PBEsol run on AlB2-type VB₂ (P6/mmm, hexagonal) finished: ρ(300 K) = 7.4 micro-ohm cm; vs experimental value: resistivity 13 μΩ cm
PBEsol run on MoNi₆Zn (P4/mmm, tetragonal) (remark: doubtful: the average over energy may be far from the value at the Fermi level itself, and can even change the other way) finished: N(E) within ~0.2 eV of EF = 0.403 states/eV per atom
PET-OMat-S (machine-learned potential) run on ScZr₂Zn₆ (P6/mmm, hexagonal) finished: formation energy per atom = -0.32 eV/atom
r²SCAN run on Li₂MgZnN₂ (R3m, rhombohedral) finished: ε(0) = 12.0
PET-OMat-S (machine-learned potential) run on Ga₃Al₂P₃Sb₂ (Imm2, orthorhombic) finished: lowest zone-centre optic mode frequency (negative when imaginary) = 50.43 cm-1
SevenNet-0 (machine-learned potential) run on MnRu₂Sn (Fm3̄m, cubic) (remark: not the ground state) finished: formation energy per atom = -0.15 eV/atom
PBEsol run on ZrTiTa₄Mo₆ (C2/m, monoclinic), at 7.5 GPa finished: N(E) within ~0.4 eV of EF = 0.938 states/eV per atom
r²SCAN+D3(BJ)-ATM run on CaBi2SnO6 (R3) finished: theoretical minimum vertical band gap = 3.619 eV
r²SCAN run on SrTe (P63/mmc), +2.4% uniaxial strain along [11-20], other dimensions held finished: E_strain = 3.595 meV per atom, stress along the uniaxial loading direction (positive for tension) = 1.299 GPa
r²SCAN run on LiAuH2 (R-3m), +1.5% uniaxial strain along [0001] finished: volume = 10.7 Å^3/atom
HSE06 run on KB₂AsO₆ (R3̄, rhombohedral) finished: theoretical band-gap energy = 5.65 eV
PBEsol run on YZr₂N₃ (I4/mmm, tetragonal), +1% biaxial strain in the (001) plane finished: lowest zone-centre optic mode frequency (negative when imaginary) = 175.5 cm-1